Formula	Space group	System	Theory	Remark	Formation energy from the elements [eV per atom]	measured
CdCl2	R-3m	sheet, 1 layer	SCAN	doubtful: it includes the strain energy of another functional's geometry	-1.35	-
Ba₃Al₂Si₂	No. 71	-	MACE-MPA-0 (machine-learned potential)	-	-0.37	-
Ti4TaNb2Al9	Pmmm	-	r2SCAN+rVV10	doubtful: it includes the strain energy of another functional's geometry	-0.38	-
ordered YIn₀.₅Al₀.₅O₃	No. 146	-	r2SCAN meta-GGA	-	-3.21	-
CsVAs2Te7	C2	-	AM05	doubtful: it includes the strain energy of another functional's geometry	-0.14	-
ordered Zr₀.₅Ti₀.₅SnS₄	No. 3	-	PBE+D3(BJ)	-	-0.96	-
AlGaO₃	No. 148	-	DFT-LDA	-	-2.94	-
MoPI	No. 186	2D sheet, 1-layer	PBE+D3(BJ)	-	0.11	-
fluorite-type CoSi₂	-	-	vdW-DF	doubtful: it includes the strain energy of another functional's geometry	-0.23	formation enthalpy -24.6 kcal/mol (298 K)
rock-salt SrO	Fm-3m	-	SevenNet-0 (machine-learned potential)	-	-2.76	formation enthalpy -141.1 kcal/mol (298 K)
Ru₂Ni	No. 164	-	DFT (PBEsol)	-	0.16	-
GaAlNP	R3m	-	r2SCAN meta-GGA	-	-0.34	-
ordered Ta₀.₂₅Nb₀.₇₅As₁.₅P₀.₅	No. 8	-	DFT (PBE)	-	-0.55	-
ordered CdTe₀.₃₇₅S₀.₁₂₅Se₀.₅	No. 160	-	PET-OMat-S (machine-learned potential)	-	-0.55	-
AlIn₃Ga₂As₆	No. 1	-	DFT (PBEsol)	-	-0.26	-
ordered Mg₀.₇₅Zn₀.₂₅Se	No. 215	-	WC	-	-1.07	-
Y2TaNbO8	P-1	-	MACE-MPA-0 (machine-learned potential)	-	-3.27	-
ordered KBr₀.₇₅Cl₀.₂₅	No. 229	-	DFT (PBE)	-	-1.81	-
TiNb₂MoN₄	No. 164	-	DFT (PBE)	doubtful: it includes the strain energy of another functional's geometry	-1.22	-
KInTe₂	No. 140	-	PET-OMat-S+D3(BJ) (machine-learned potential)	-	-0.71	-
Si₃P₄	No. 176	-	DFT (PBE)	-	0.07	-
Sb2SSeTe	Pm	-	PBE+D3(BJ)	-	-0.22	-
Mg4I5Br3	Cm	sheet, 1 layer	rSCAN	doubtful: it includes the strain energy of another functional's geometry	-1.52	-
TiSn₂Se₆	No. 148	2D sheet, 1-layer	PBE+D3(BJ)	-	-0.44	-
Mg4ZnCdO6	C2/m	-	DFT (PBE)	doubtful: it includes the strain energy of another functional's geometry	-2.06	-
Ta₃NbC₃	No. 160	-	DFT (PBE)	doubtful: it includes the strain energy of another functional's geometry	-0.62	-
ordered AlP₀.₇₅Sb₀.₂₅	No. 38	-	DFT (PBE)	-	-0.45	-
B20 PtAl	No. 198	-	DFT (PBE)	-	-1.02	formation enthalpy -47.95 kcal/mol, or -1.04 eV/atom (298 K)
BiSb₃Se₂Te₄	No. 8	2D sheet, 1-layer	DFT-LDA	doubtful: it includes the strain energy of another functional's geometry	-0.14	-
TaNiAl2	I-4m2	-	PET-OMat-S (machine-learned potential)	-	-0.22	-
TaMoN₂	No. 164	-	rev-vdW-DF2	doubtful: it includes the strain energy of another functional's geometry	-0.93	-
ordered In₀.₇₅Ga₀.₂₅Se₀.₇₅S₀.₂₅	No. 6	2D sheet, 1-layer	PBE+D3(BJ)	-	-0.45	-